## K3Pr2ErTe6 (space group C2/m)
r2SCAN+rVV10 results
conduction-band density-of-states effective mass: 1.4 m₀
CB effective density of states at 300 K: 3.9e+19 cm^-3
splitting between the lowest and second-lowest conduction bands: 0.19 eV
effective mass of a hole (m*h): 0.55 m₀
mh* (DOS): 0.99 m₀
valence-band effective DOS at 300 K: 2.5e+19 cm^-3